DFT results

formula & case & theory & vibrational frequency of H in the fixed host (lowest of three modes) [cm⁻¹] & vibrational frequency of H in the fixed host (middle of three modes) [cm⁻¹] & vibrational frequency of H in the fixed host (highest of three modes) [cm⁻¹] \\
\hline
subsurface interstitial H under the Al-terminated θ-CuAl2(001) surface & 1.4 H atoms/nm², most stable site 2.15 to 5 Å deep & rev-vdW-DF2 & 512 & 597 & 1789 \\